DFT results

TiPt8Zn2 (space group C2/m) / r2SCAN / ρλ figure of merit along the worst transport axis 16.7 ×10⁻¹⁶ Ω m²